Computed values

Calculations on fluorite terbium(IV) oxide (4f states included as valence states) with PBEsol+U (remark: in its own antiferromagnetic order) yield a magnetic moment per atom of 0.00 μB per atom. With DFT (PBEsol), we obtain for NaCl-type gadolinium(III) nitride a magnetic moment per atom of 3.50 μB per atom. In the lab, it shows a saturation moment per atom of 3.3 μB (0 K). With DFT (PBE), we obtain for D8₈ Mn5Si3 a magnetic moment per atom of 0.19 μB per atom. Calculations on CuHg(SeO3)2 (No. 14) with r2SCAN+D3 (remark: in its own antiferromagnetic order) yield a magnetic moment per atom of 0.00 μB per atom.